At the PBEsol level, CeO₆Th₂ (Immm) (uniaxial [001] strain of -0.8%) (remark: doubtful) shows a hole effective mass (harmonic mean over directions) of 1.204 m_e.
At the r²SCAN level, O₆Sc₂SrZr (R32) shows a hole effective mass (harmonic mean over directions) of 0.890 m_e.
According to r²SCAN, rock-salt magnesium monosulfide ([001]–[110] shear strain: +5.4%) has a hole effective mass (harmonic mean over directions) of 0.525 m_e, a total energy per atom referenced to zero strain of 9.666 meV atom⁻¹ and a shear stress τ of 3.261 GPa.
According to PBE, In₃N₄Y (C2/m) (remark: doubtful) has a hole effective mass (harmonic mean over directions) of 0.505 m_e.